Simulation summary

Crystal	Space group	System	Theory	Remark	Result
orthorhombic Pb3ZrTi2O9	Pmm2, #25	-1.5% biaxial strain in the (100) plane	DFT-LDA	-	harmonic average of the effective mass of holes over crystal directions 0.449 mₑ; total energy per atom referenced to zero strain 4.599 meV atom⁻¹; mean in-plane stress σ_∥ (positive = tensile) -3.637 GPa
monoclinic GeSi2O6	C2, #5	-	GGA-PBE	doubtful	harmonic average of the effective mass of holes over crystal directions 3.442 mₑ